Computed values

Calculations on MgFeAlO4 (space group Imma, No. 74) with r2SCAN+U yield a mean spins with what they induce (Fe) of 5 μB. Calculations on Nb3Ag2 (space group I4/mmm, No. 139) with DFT-r2SCAN yield an interband ε2 (3 eV) of 19 and an interband ε2 (5 eV) of 11. Calculations on AgCuGeF6 (space group P-31c, No. 163) with DFT-HSE06 yield a computed band gap of 1.90 eV. Calculations on Sc2CoSn6 (space group Cmmm) with DFT-r2SCAN yield a mean Bader charge (Sc) of 1.44 e, a mean Bader charge (Co) of -0.51 e and a mean Bader charge (Sn) of -0.39 e.